First-principles data

## Ti6In2N in P-3m1, neutral O interstitial, 27-atom cell, from the pure elements
MACE-MPA-0 (machine-learned potential) results
formation energy: -3.91 eV

## trigonal diplatinum silicide (Pt<sub>2</sub>Si) in P31m, Nb-for-Pt substitution (Nb<sub>Pt</sub>) (4-fold site), 1 in 18
PBEsol results
remark: doubtful: a reported test of magnetic order or of stability may not show what is said of it
substitutional energy: 1.42 eV

## monoclinic FeAg<sub>4</sub>Pd<sub>2</sub>Cu<sub>2</sub> in Cm
PBEsol results
calculated density: 10.52 g/cc
mean NN distance: 2.614 Å
cell parameter a: 11.22 Å
b-axis length: 3.922 Å
unit-cell edge length c: 8.137 Å
∠(a, c) of the conventional cell: 133.2 deg

## tetragonal TiTa<sub>2</sub>Mo<sub>3</sub> in P4/mmm, (110) face, 9.0 Å film
PET-OMat-S (machine-learned potential) results
surface formation energy: 2.35 J/m^2

## Ta2TiPt2Se10 in Cm, sheet, 1 layer
HSE06+D3(BJ) results
density of states within about 0.2 eV of the Fermi energy: 0.177 states/eV per atom

## Nb2Si in I4/mcm
HSE12s results
computed band gap: 0.00 eV

## orthorhombic V<sub>3</sub>C in Cmcm, Nb-for-vanadium substitution (Nb<sub>V</sub>) (15-fold site), 1 in 18
PBEsol+DMFT results
largest paramagnetic-state d-shell local moment at long times: 0.123 μB
max. instantaneous d moment: 1.821 μB

## In2Te5 in C2/m, sheet, 1 layer
rVV10 results
conduction band minimum below the vacuum level: 4.10 eV

## tetragonal Li<sub>2</sub>BeGeSe<sub>4</sub> in I-4
AM05 results
hole effective mass m<sub>h</sub>* harmonically averaged over directions: 0.459 m₀

## L12 CrNi3 in Pm-3m, Mo substituting for Cr, 1 in 8
r2SCAN results
cell parameter a: 3.538 Å
⟨d⟩ from the doped site to its 12 NNs: 2.500 Å
lattice volume change on a per-atom basis: 0.968 %

## La<sub>3</sub>RhSe<sub>2</sub>, (001) slab, about 9 Å thick (on the ordered crystal's own axes), with Te for the outermost Se
r2SCAN results
workfunction: 3.61 eV

## rhombohedral Ti<sub>2</sub>VRuO<sub>6</sub> in R3, neutral Ti-on-Ru antisite (Ti<sub>Ru</sub>), 40-atom cell, from the pure elements
PBEsol results
remark: doubtful
formation energy: -5.28 eV